formula, symmetry, functional, result
LaRhPdSn, P-3m1, r2SCAN, EFG Vzz (La) -9.54 ×10²¹ V/m²; ηQ(La) 0.00; magnitude of e²qQ/h at the La site 47.5 MHz; highest La NQR frequency 10.2 MHz; EFG Vzz (Rh) 5.60 ×10²¹ V/m²; ηQ(Rh) 0.00
Rb6SeI2Cl2, C2/m, r2SCAN+rVV10, EFG Vzz (Cl) 0.45 ×10²¹ V/m²; ηQ(Cl) 0.51; magnitude of e²qQ/h at the Cl site 0.884 MHz; highest Cl NQR frequency 0.461 MHz
SrSe2, I4/mcm, r2SCAN+rVV10, EFG Vzz (Sr) -0.25 ×10²¹ V/m²; ηQ(Sr) 0.00; magnitude of e²qQ/h at the Sr site 1.88 MHz; highest Sr NQR frequency 0.313 MHz; EFG Vzz (Se) 56.9 ×10²¹ V/m²; ηQ(Se) 0.03
delta-WN, "P-6m2, hexagonal", r2SCAN, EFG Vzz (W) 16.8 ×10²¹ V/m²; ηQ(W) 0.00; EFG Vzz (N) 0.76 ×10²¹ V/m²; ηQ(N) 0.00; magnitude of e²qQ/h at the N site 0.378 MHz; highest N NQR frequency 0.283 MHz
SrBiF5, Pbcm, r2SCAN, EFG Vzz (Sr) 1.64 ×10²¹ V/m²; ηQ(Sr) 0.86; magnitude of e²qQ/h at the Sr site 12.1 MHz; highest Sr NQR frequency 1.89 MHz; EFG Vzz (Bi) -46.3 ×10²¹ V/m²; ηQ(Bi) 0.43
CuPd2Cl6, C2/c, r2SCAN+U+rVV10, EFG Vzz (Cu) -8.00 ×10²¹ V/m²; ηQ(Cu) 0.03; magnitude of e²qQ/h at the Cu site 42.5 MHz; highest Cu NQR frequency 21.3 MHz
CoPd3, "I4/mmm, tetragonal", r2SCAN, EFG Vzz (Co) -3.66 ×10²¹ V/m²; ηQ(Co) 0.00; magnitude of e²qQ/h at the Co site 37.2 MHz; highest Co NQR frequency 7.97 MHz
NiPdNbTe3, P21/m, r2SCAN+rVV10, EFG Vzz (Ni) 3.00 ×10²¹ V/m²; ηQ(Ni) 0.14; magnitude of e²qQ/h at the Ni site 11.8 MHz; highest Ni NQR frequency 5.90 MHz; EFG Vzz (Pd) -4.81 ×10²¹ V/m²; ηQ(Pd) 0.61
Ba2H3Br, "P-3m1, trigonal", r2SCAN, EFG Vzz (Ba) 7.30 ×10²¹ V/m²; ηQ(Ba) 0.00; magnitude of e²qQ/h at the Ba site 41.6 MHz; highest Ba NQR frequency 20.8 MHz; EFG Vzz (Br) 0.79 ×10²¹ V/m²; ηQ(Br) 0.00
LaZnBiO, "P4/nmm, tetragonal", r2SCAN, EFG Vzz (O) -0.082 ×10²¹ V/m²; ηQ(O) 0.00; magnitude of e²qQ/h at the O site 0.051 MHz; highest O NQR frequency 0.015 MHz
V2Al5, "P4/mbm, tetragonal", r2SCAN, EFG Vzz (V) -3.03 ×10²¹ V/m²; ηQ(V) 0.44; magnitude of e²qQ/h at the V site 3.81 MHz; highest V NQR frequency 0.799 MHz
WMn2, "P63/mmc, hexagonal", r2SCAN, EFG Vzz (W) 8.95 ×10²¹ V/m²; ηQ(W) 0.84